First-principles data

Mo(CO)₅(PF₃)⁺ → Mo(CO)₄(PF₃)⁺ + CO (gas phase) / ωB97M-V//ωB97X-D3(BJ) (remark: not checked against measurements; far from the other functionals) / fragmentation energy at 0 K: 1.51 eV
monoclinic ZrO₂ (P2₁/c), (Fᵢ–F_O) defect complex, ground-state configuration in each charge state / HSE06 hybrid DFT (remark: the supercell may bias an open shell's anisotropy; not checked against measurements) / formation energy change ΔE_form at the VBM for defect charge +1 and a -1.5% hydrostatic change in cell volume: 66 meV / formation energy change ΔE_form at the VBM for defect charge +1 and a +1.5% hydrostatic change in cell volume: -69 meV / strain-induced shift in formation energy under -2% in-plane biaxial strain on (001), q = +1, EF = E_VBM: -85 meV / strain-induced shift in formation energy under +2% in-plane biaxial strain on (001), q = +1, EF = E_VBM: 39 meV / change in defect formation energy at -1% strain under uniaxial stress along [100], charge state +1, Fermi level at the VBM: -25 meV / change in defect formation energy at +1% strain under uniaxial stress along [100], charge state +1, Fermi level at the VBM: 23 meV
β-Si3N4(0001) with 6.0 NH2 and 6.0 NH per nm², surface N atom (bonded to 2 Si, and to Hf of the adsorbate; 1.5 Å below the adsorbate-free surface's top heavy atom) beside the adsorbed product of the step N-HfCl2(NH2)* + NH3 → N-HfCl(NH2)2* + HCl (earlier: HfCl4 binds at N-H and loses Cl as HCl, then NH3 replaces the grafted group's Cl with NH2, releasing HCl), coverage 0.67 per nm² / HSE06 ΔSCF on r2SCAN+rVV10 geometries (remark: its lab check passed, but had no case like this; the product may have lower forms) / N 1s BE (vs. E_vac of the adsorbate-free surface, one-point calibration to experiment): 399.64 eV / N 1s relative binding energy (substrate line set to zero): -0.80 eV
wurtzite GaN with Be on 4.17% of the cation sites and Ti on 4.17% of the cation sites, stress-free, one quasi-random Ga44Be2Ti2N48 cell / HSE06 hybrid DFT (remark: not checked against measurements) / lattice parameter a: 3.176 angstrom / c: 5.152 angstrom
hydrogen-terminated silicon (110) surface with one H atom on each topmost Si, reaction Si-H* + PCl3 → Si-Cl* + PHCl2, lateral cell area: 1.25 nm² / rev-vdW-DF2//r2SCAN+rVV10 (remark: r2SCAN+rVV10 missed its lab check on barriers) / ETS − EIS, with the adsorbed state as initial state (IS): 1.78 eV / transition-state energy relative to the separated reactants: 1.48 eV
gas-phase dissociation HfF4(NHMe2) → HfF3(NHMe2) + F / r2SCAN-D4//ωB97X-D3(BJ) (remark: not checked against measurements) / bond dissociation energy (BDE) at 0 K: 6.99 eV
one Ni atom adsorbed on 4% biaxially tensile-strained free-standing pristine monolayer 1H-WSe₂ / RPBE on r2SCAN+rVV10 geometries (remark: not checked against measurements) / penetration barrier through the sheet from the landing site: 0.91 eV
monoclinic HfO2 (P21/c), Na on Hf's site, net spin 2 μB at charge +1 and 1 μB at charge 0 / r2SCAN meta-GGA (remark: the same atoms are lower as another defect; one charge would lose its carrier to a band; this method missed its lab check) / (0/+) thermodynamic transition level above the valence band edge: -0.03 eV / (0/+) thermodynamic transition level below the conduction band edge: 4.62 eV
the reaction NHNH* → NHN* + H* on Ru(10-15) / RPBE//rev-vdW-DF2 (remark: not checked against measurements) / surface reaction energy ΔE, each adsorbate in its own cell: -0.48 eV
gaseous SnMe(OH), name: hydroxo(methyl)tin / CCSD(T)//ωB97X-D3(BJ) (remark: not checked against measurements) / IP_vert: 8.56 eV / adiabatic IE: 8.31 eV / vertical EA: 0.48 eV / EA_adiab: 0.62 eV / E(neutral) − E(anion) at the anion's equilibrium geometry: 0.70 eV
wurtzite AlN with Gd on 41.7% of the cation sites, stress-free, one quasi-random Al28Gd20N48 cell / HSE06 hybrid DFT (remark: this method missed its lab check; 4f levels left out) / calculated band-gap energy (counting any defect levels): 3.2 eV
Σ5 (210)[001] symmetric tilt grain boundary in fluorite NiSi2 / DFT (PBEsol) (remark: not checked against measurements; a lower structure may exist; the cut leaves faces that lie above the crystal's plain ones) / work of separation of the interface: 2.41 J/m²